DFT results

We ran TASK on r2SCAN+rVV10 geometries on 2H-MoS2 (P63/mmc) with Fe on 4.17% of the Mo sites (7.7×10²⁰ cm⁻³) (bulk layered crystal, periodic array of neutral dopants, at the undoped r2SCAN+rVV10 lattice, site symmetry mm2, no spin-orbit coupling) (remark: not checked against measurements; another form is close in energy, and other methods may prefer it) and found that its calculated majority-channel Fe d gap-level centroid, E − E<sub>VBM</sub> is 0.40 eV, its calculated bottom of the majority-spin Fe d level in the gap, above the valence band edge is 0.30 eV, its calculated top of the majority-spin Fe d impurity band in the band gap, measured from the valence band maximum is 0.50 eV, its percent occupancy of the majority-spin Fe d level in the forbidden gap is 0.0 % and its PDOS weight on Fe of the majority-spin Fe-d in-gap state is 38 %.